| formula | symmetry | case | theory | remark | result |
|---|---|---|---|---|---|
| alpha-quartz silica | No. 154 | C_Si–Al_Si complex, charge state -1, C1 symmetry | PBEsol at r²SCAN's lattice | - | minimum C-O bond distance at the defect site 1.327 Å |
| clean Mo(110) surface | - | C atom (in CO; bonded to O, and to 3 Mo of the surface) of reacted CO2 (split into O (on Mo) and CO (on Mo)), adsorbed at an areal density of 0.89/nm² | r²SCAN+rVV10 | other products may be lower | interatomic distance between bonded C and O atoms 1.24 Å; minimum C–Mo bond distance to the substrate 1.99 Å; max. C-Mo bond length (adsorbate-substrate) 2.68 Å; vertical position with respect to the top non-H surface atom prior to adsorption 1.5 Å |
| monoclinic HfO2 | P21/c | C on O's site next to Mg on Hf's site, charge -2, at a 3-fold site of O, C1 symmetry | RPBE at r²SCAN's lattice | - | d(C–O) at the defect 1.597 Å |
| clean Ru(0001) surface | - | C atom (in C3NiO3; bonded to O and Ni, and to Ru of the surface; one of 2 alike) of the adsorbed product of the step Ni(CO)4 → Ni(CO)3* + CO*, adsorbed at an areal density of 0.99/nm² | r²SCAN+rVV10 | the product may have lower forms | interatomic distance between bonded C and O atoms 1.17 Å; interatomic distance between bonded C and Ni atoms 2.11 Å; distance from adsorbate C to the bonded surface Ru atom 1.91 Å; vertical position with respect to the top non-H surface atom prior to adsorption 2.0 Å |